Computed values

RPBE run on YCo3B2(11-21) slab (No. 191), spin polarisation off finished: surface energy = 1.98 J/m²
r²SCAN+rVV10 run on YPd2Si2(103) slab (No. 139) finished: surface energy = 1.61 J/m²
r2SCAN run on L12 LaSn3 (Pm-3m), (111) surface finished: surface energy = 0.51 J/m²
r2SCAN run on Ti6ON5 (C2/m), (131) surface finished: surface energy = 1.46 J/m²
r²SCAN+U run on Cu2NiTeO6(100) slab (No. 24) finished: surface energy = 1.43 J/m²
r2SCAN run on Sr3Ga2O6(11-20) slab (No. 148) finished: surface energy = 1.03 J/m²
r2SCAN run on ScRhO3(10-1) slab (No. 14) finished: surface energy = 2.06 J/m²
r²SCAN+rVV10 run on PbPo2(211) slab (No. 140) finished: surface energy = 0.37 J/m²
r2SCAN run on Ca8Mg8(NO4)(AsO4)7F8(201) slab (No. 5) (remark: perhaps lowered by a distortion) finished: surface energy = 0.79 J/m²
r2SCAN run on spinel Y2CdSe4 (Fd-3m), (311) surface finished: surface energy = 0.63 J/m²
r2SCAN run on TmAuAl2(112) slab (No. 63) finished: surface energy = 1.32 J/m²
r²SCAN+rVV10 run on InPS4 (I-4), (121) surface finished: surface energy = 0.47 J/m²
r2SCAN run on Zr3Ru4In(10-14) slab (No. 166) finished: surface energy = 2.34 J/m²
r²SCAN+rVV10 run on RbGd2CuTe4(131) slab (No. 63) finished: surface energy = 0.53 J/m²
r2SCAN run on TiO(SO4) (C2/c), (010) surface finished: surface energy = 0.57 J/m²
r²SCAN+rVV10 run on alpha-P4S3(210) slab (No. 62) finished: surface energy = 0.14 J/m²
r2SCAN run on Zr2AlSi(110) slab (No. 38) finished: surface energy = 1.82 J/m²
r²SCAN+rVV10 run on Sc5W2C7 (C2/m), (112) surface finished: surface energy = 1.64 J/m²
r2SCAN run on La2Ni4GeP3(001) slab (No. 99), spin polarisation off finished: surface energy = 1.25 J/m²
r2SCAN run on Ba3PdAs2 (R-3m), (01-12) surface finished: surface energy = 0.48 J/m²
r²SCAN+rVV10 run on AgMg2AlS4(101) slab (No. 121) finished: surface energy = 0.78 J/m²
r2SCAN run on Zr2Ti3Ge4 (Pnma), (101) surface finished: surface energy = 1.86 J/m²
r2SCAN run on HfSn15S32(10-11) slab (No. 166) finished: surface energy = 0.40 J/m²
r2SCAN run on Li2MgAl5(112) slab (No. 139) finished: surface energy = 0.87 J/m²
r2SCAN run on MgF2(201) slab (No. 205) finished: surface energy = 0.85 J/m²
r2SCAN run on Ra12CaAu7(4-1-32) slab (No. 148) finished: surface energy = 0.32 J/m²
r2SCAN run on TmIr(110) slab (No. 221) finished: surface energy = 1.73 J/m²
r²SCAN+rVV10 run on chalcopyrite BeSnAs2(101) slab (No. 122) finished: surface energy = 0.98 J/m²
r2SCAN run on RbBSe3(100) slab (No. 14) finished: surface energy = 0.16 J/m²
r²SCAN+rVV10 run on ZnB2C8N8(0001) slab (No. 164) finished: surface energy = 0.22 J/m²
r2SCAN run on Hg3BeS4 (I-42m), (110) surface finished: surface energy = 0.33 J/m²
r2SCAN run on Ni2PtSi4(10-17) slab (No. 166), spin polarisation off finished: surface energy = 1.65 J/m²